reaction Cu(hfac)2(g) + 2 Zn(C2H5)2(g) → Cu(s) + 2 Zn(C2H5)(hfac)(g) + C2H4(g) + C2H6(g), hfac: hexafluoroacetylacetonate
functional: ωB97M-V with measured sublimation enthalpies
remark: this method missed its lab check
ΔH(298 K) of reaction: -2.47 eV

reaction Cu(P(CH3)3)Cp(g) + 2 AlH3(N(CH3)3)(g) → CuAl(s) + AlCp(g) + 2 N(CH3)3(g) + P(CH3)3(g) + 3 H2(g)
functional: ωB97M-V with measured sublimation enthalpies and rev-vdW-DF2's formation energy of the solid
remark: this method missed its lab check
ΔH(298 K) of reaction: 0.22 eV

reaction Pt(CH3)3Cp(g) + 23 H2O2(g) → Pt(s) + 8 CO2(g) + 30 H2O(g)
functional: ωB97M(2) with measured sublimation enthalpies
remark: the same calculation in ωB97M-V missed its lab check
ΔH(298 K) of reaction: -77.78 eV

reaction 1/2 [RhCl(CO)2]2(g) + 1/2 H2O(g) → Rh(s) + 1/2 CO2(g) + 3/2 CO(g) + HCl(g)
functional: ωB97M(2) with measured sublimation enthalpies
remark: the same calculation in ωB97M-V missed its lab check
ΔH(298 K) of reaction: 0.93 eV

reaction WH2Cp2(g) + 4 CH3CH2OH(g) → W(s) + 4 CH3CHO(g) + 5 C2H4(g)
functional: CCSD(T) with measured sublimation enthalpies
ΔH(298 K) of reaction: 2.80 eV

reaction 5 Sc(N(CH3)2)3(g) + 9/2 SiCl4(g) → Sc5Si3(s) + 11 CH3NCH2(g) + 3/2 SiCl2(g) + 4 HCN(g) + 4 CH4(g) + 15 HCl(g)
functional: ωB97M(2) with measured sublimation enthalpies and rev-vdW-DF2's formation energy of the solid
remark: the same calculation in ωB97M-V missed its lab check
ΔH(298 K) of reaction: 26.26 eV

reaction Ru(hfac)2(CO)2(g) + 3 O2(g) + 10/3 NH3(g) → Ru(s) + 12 CO(g) + 5/3 N2(g) + 12 HF(g), hfac: hexafluoroacetylacetonate
functional: ωB97M-V with measured sublimation enthalpies
remark: this method missed its lab check
ΔH(298 K) of reaction: -8.12 eV

reaction Sc(N(CH3)2)3(g) + SiH3CH3(g) → ScSi(s) + 3 CH3NCH2(g) + 5/2 H2(g) + CH4(g)
functional: ωB97M(2) with measured sublimation enthalpies and rev-vdW-DF2's formation energy of the solid
remark: the same calculation in ωB97M-V missed its lab check
ΔH(298 K) of reaction: 1.92 eV

conversion of 5 gaseous MoO2Cl2, 11 gaseous Si2Cl6 and 10 gaseous H2 into solid Mo5Si3, 19 gaseous SiCl4 and 10 gaseous H2O
functional: ωB97M-V with measured sublimation enthalpies and rev-vdW-DF2's formation energy of the solid
remark: this method missed its lab check
ΔH(298 K) of reaction: -19.04 eV

reaction Al(CH3CH(CH2)CH3)3(g) + RuCp2(g) → RuAl(s) + 23/8 CH3C(CH2)CH3(g) + 7/2 CH3CCH(g)
functional: ωB97M-V with measured sublimation enthalpies and rev-vdW-DF2's formation energy of the solid
remark: this method missed its lab check
ΔH(298 K) of reaction: 5.06 eV

the reaction TiCl4(g) + 8 SiH3Cl(g) → TiSi2(s) + 6 SiH2Cl2(g) + 6 H2(g)
functional: ωB97M-V with measured sublimation enthalpies and rev-vdW-DF2's formation energy of the solid
remark: this method missed its lab check
ΔH(298 K) of reaction: -1.85 eV

reaction Co(acac)2(g) + 16 N2O(g) → Co(s) + 10 CO2(g) + 7 H2(g) + 16 N2(g), acac: acetylacetonate
functional: ωB97M-V with measured sublimation enthalpies
remark: this method missed its lab check
ΔH(298 K) of reaction: -46.75 eV

reaction Ni(CH2CHCH2)Cp(g) + 5 AlH3(N(CH3)3)(g) → NiAl3(s) + AlH2Cp(g) + AlH2(CH2CHCH2)(g) + 5 N(CH3)3(g) + 11/2 H2(g)
functional: ωB97M(2) with measured sublimation enthalpies and rev-vdW-DF2's formation energy of the solid
remark: the same calculation in ωB97M-V missed its lab check
ΔH(298 K) of reaction: 1.33 eV

reaction Ir(C2H4)2Cp(g) + 5/6 chd(g) → Ir(s) + 25/18 C6H6(g) + 17/6 C2H4(g), chd: 1,3-cyclohexadiene
functional: ωB97M-V with measured sublimation enthalpies
remark: this method missed its lab check
ΔH(298 K) of reaction: -0.61 eV

the reaction 2 Ni(acac)2(g) + 14 Al(CH3)2Cl(g) + 13/2 H2(g) → Ni2Al3(s) + 4 Al(acac)(CH3)2(g) + 7 Al(CH3)Cl2(g) + 13 CH4(g), acac: acetylacetonate
functional: CCSD(T) with measured sublimation enthalpies and rev-vdW-DF2's formation energy of the solid
ΔH(298 K) of reaction: -18.46 eV

the reaction 7 AlH3(N(CH3)3)(g) + 4 Ti(CH3)Cl3(g) → Al3Ti(s) + 3 TiCl4(g) + 4 AlH2(CH3)(g) + 7 N(CH3)3(g) + 13/2 H2(g)
functional: ωB97M(2) with measured sublimation enthalpies and rev-vdW-DF2's formation energy of the solid
remark: the same calculation in ωB97M-V missed its lab check
ΔH(298 K) of reaction: 2.49 eV